Simulation summary

With PET-OMat-S (machine-learned potential), we obtain for monoclinic iridium silicide IrSi (P2_1/c, No. 14) ((001) in-plane biaxial strain of -2.4%) an elastic strain energy of 15.94 meV per atom and an average of the two in-plane principal stresses (tension taken as positive) of -7.728 GPa.
Calculations on FePd2Se2 (Ibam) (-2.4% uniaxial strain along [010]) with r2SCAN (remark: doubtful) yield an elastic strain energy of 1.893 meV per atom and a σ_uniaxial (tensile > 0) of -1.502 GPa.